Computed values

[r²SCAN+rVV10//rev-vdW-DF2] the reaction H2* + Cl* → HCl* + H* on Si-terminated C49-TiSi2(021) (axes a < c < b) (remark: not checked against measurements): reaction energy (each species adsorbed separately) = 0.87 eV
[GGA-PBEsol] polar orthorhombic (Pca21) ZrO2, (101) film at 0% biaxial strain, single domain, axis 1 the long one and 3 along the polarization as counted from fluorite (remark: not checked against measurements): elastic constant C44 = 82 GPa, elastic constant C55 = 85 GPa, elastic constant C66 = 121 GPa
[r²SCAN+rVV10] initially bare NiSi(010) surface (Pnma, shortest axis b) at an adsorbed H coverage of 28.3 nm⁻², removal of one surface atom as Ni(g), 1.13 nm² cell (remark: not checked against measurements; a rebuilt layer, which a real surface needn't reach; an upper bound; the starting surface has a lower form): removal energy (at the easiest site found, with any ligands taken from the surface) = 5.56 eV
[r²SCAN ΔSCF on r²SCAN+rVV10 geometries] clean Cu(111) surface, C atom (bonded to 3 H and C) of intact adsorbed EtOH, coverage 1.14 per nm² (remark: not checked against measurements): initial-state part of the C 1s shift (relative to C bonded to 3 H and C in gaseous EtOH, after adding the adsorbate-free surface's work function) = 1.33 eV
[rev-vdW-DF2] the reaction cyclo[CCH(O)CH2CH2CCHCH2CH]* → CCHCH2CHCCH2CH2CHO* on Ir(111): C-C distance in the transition state (breaking bond) = 2.09 Å, magnitude of the transition state's imaginary frequency (rigid slab) = 517 cm-1, net Bader charge on the adsorbate in the transition state = -0.73 e, zero-point correction to the forward barrier = -0.08 eV
[TASK on r²SCAN+rVV10 geometries] tetragonal-phase (P4mm) PbTiO3(001) with SrO-terminated SrRuO3(001) top and bottom contacts shorted together, 17 cation planes thick, ending in TiO2, cubic perovskite SrRuO3 strained to fit the film, abrupt single-domain model, with Hf in place of all the outermost cations at its top interface, at the top electrode (remark: the same calculation in r2SCAN+rVV10 missed its lab check; sensitive to spin; a band edge is near the Fermi level in r2SCAN+rVV10, so carriers may spill into the film; carriers spilled into the film in r2SCAN+rVV10, so barriers and fields reflect a pinned band edge, not the interface; includes any change in the interface's bonding): change in the electron barrier on polarization switching (pointing away from the electrode minus toward it) = 0.95 eV
[B3LYP-D4/C-PCM] second intermediate in the aqueous cleavage of the Si-O bond of Si(OSiH3)3-OSiH3 (a cluster model of SiO2) by water, 3 further explicit waters, in pure water, associative path; at this point: adduct: Si-O distance (bond to the leaving group) = 1.814 Å
[r²SCAN+rVV10] clean Si(001)-(2×1) surface, εxx = εyy = −3.0%, reaction Ge (adatom) + Si (top layer) → Ge (top layer) + Si (adatom) (incorporation of an adatom), 2.22 nm² cell (remark: not checked against measurements): incorporation energy (negative if favourable) = 0.05 eV
[B3LYP-D4/C-PCM with 12 explicit outer waters] aqueous [Co(OH)(H2O)5]²⁺, octahedral, singlet: mean bond length from Co to hydroxide = 1.878 Å, mean bond length from Co to water = 1.932 Å, mean number of hydrogen bonds donated to the outer waters = 10.5, mean number of hydrogen bonds accepted from the outer waters = 2.5
[RPBE] the fcc Cu(111) / Os2Al3-type Os2Al3(110) junction, listed from the bottom up, matched at 12:2 surface cells, strained by up to 2.3%, each crystal's close-packed rows turned from the last one's by 12° (remark: the same calculation in r2SCAN missed its lab check; an idealized interface): work of adhesion (between the lower Cu and the upper Os2Al3) = 2.47 J/m²
[transition-state theory on ωB97M-V//r²SCAN+rVV10] β-Si3N4(0001) with mixed NH2 (6.0 per nm²) and NH (6.0 per nm²) termination, reaction N-BCl2* + N2H4 → N-BCl(NHNH2)* + HCl (co-reactant's ligand exchange; following N-H* + BCl3 → N-BCl2* + HCl; the grafted B is bonded to one NH of the surface), 1.50 nm² cell (remark: r2SCAN+rVV10 missed its lab check on barriers; the products lie above the transition state): log10 of the rate constant of crossing the barrier in s⁻¹ (from the adsorbed state, 400 °C) = 8.7
[HSE06 ΔSCF on r²SCAN geometries] amorphous ternary oxide containing indium and zinc in a mole ratio of 1 to 2, O atom (neighbours Zn at 1.91 Å (which has 4 O), Zn at 1.98 Å (5 O), In at 2.07 Å (6 O), Zn at 2.12 Å (5 O)), defect-free, quenched sample 2 (remark: not checked against measurements; a learned potential made the glass): core-level O 1s binding-energy shift (relative to its element's mean in the defect-free film) = -0.25 eV
[transition-state theory on optB88-vdW//r²SCAN+rVV10 (no better than guessing on published processes)] clean C54 TiSi2(001) versus amorphous SiO2 with 4.1 OH groups per nm², initial uptake of MoCl5 after the inhibitor aniline (100 Pa; a layer with a one-molecule gap in each cell wherever it stays), precursor at 10 Pa (remark: r2SCAN+rVV10 missed its lab check on sticking probabilities; first steps on ideal surfaces, not a film's selectivity; one patch of a glass that a learned potential made; the limits are for a further step that takes 1 s or no time; the slab has a lower form; this approach missed its lab check on selectivity; uptake on SiO2 may be too low; uptake on TiSi2(001) is rough): lower limit of log10 of the uptake rate on TiSi2(001) over that on SiO2 (400 °C) = -0.9, lower limit of log10 of the uptake rate on TiSi2(001) over that on SiO2 (550 °C) = -3.3, upper limit of log10 of the uptake rate on TiSi2(001) over that on SiO2 (400 °C) = 0.4, upper limit of log10 of the uptake rate on TiSi2(001) over that on SiO2 (550 °C) = 1.0
[r²SCAN+rVV10//rev-vdW-DF2] reaction RuO(EtCp)* → Ru(EtCp)* + O* on Ru(0001) (remark: the same calculation in rev-vdW-DF2 missed its lab check): activation barrier from the adsorbed reactant = 0.12 eV
[r²SCAN+rVV10] a shorted capacitor of wurtzite AlN (0001) between MoO2-ended SrMoO3(001) electrodes, 8 cation planes thick, cubic perovskite SrMoO3 strained to fit the film, single domain, at the interface that the polarization points toward (remark: not checked against measurements; an electrode reconstructed; an interface reacted): areal density of contacts from the film's Al to the electrode's O = 9.3 per nm², shortest length of contacts from the film's Al to the electrode's O = 1.72 Å, mean length of contacts from the film's Al to the electrode's O = 1.82 Å, areal density of contacts from the film's Al to the electrode's Mo = 14.7 per nm², shortest length of contacts from the film's Al to the electrode's Mo = 2.63 Å, mean length of contacts from the film's Al to the electrode's Mo = 3.03 Å
[dielectric-dependent range-separated hybrid r²SCAN] substitutional defect As_Se in an unsupported 2H-WSe2 sheet one monolayer thick (remark: depends on the cell's size; such values missed their lab check): transition level above valence band (0/-1) = 0.82 eV, transition level below conduction band (0/-1) = 1.76 eV, transition level relative to the vacuum level (0/-1) = -4.95 eV